DFT results

| compound | symmetry | theory | remark | net magnetic moment [μB/atom] |
|---|---|---|---|---|
| FeNaS₂ | R3̄m, #166 | r²SCAN | - | 0.0 |
| Fe₂Cs₃Cl₉ | P6₃/mmc, #194 | r²SCAN+rVV10 | - | 0.0 |
| NaLuHf2O6 | Pmc21 | r²SCAN+rVV10 | - | 0.0 |
| CaMn2As2 | P-3m1 | r²SCAN+rVV10 | - | 0.0 |
| Li3MnAgBi2 | I212121 | r²SCAN+rVV10 | - | 0.0 |
| RhMnAs | P6̄2m, #189 | GGA-PBE | - | 1.1 |
| GdBa₂KS₄ | I4̄2m, #121 | GGA-PBE | - | 0.9 |
| SnIn₃K | P4/nmm, #129 | r²SCAN | - | 0.0 |
| PoSeS | Cm | r²SCAN+D4 | - | 0.0 |
| OsFeCl₈ | C2/c, #15 | r²SCAN | - | 0.0 |
| Pa2Ru2Sn | I4/mmm | r²SCAN | - | 0.0 |
| Mn2Co3Ga | P-3m1 | r²SCAN | - | 0.0 |
| Ti₃SrBa₂O₉ | P6₃/mmc, #194 | r²SCAN | - | 0.0 |
| Cs3Co2O5 | P21/m | r²SCAN+U | the magnetic order is undecided | 0.1 |
| HfSeS | R3m, #160 | r²SCAN | - | 0.0 |
| Li2Fe3Ni9BP6 | P-6 | r²SCAN | - | 0.4 |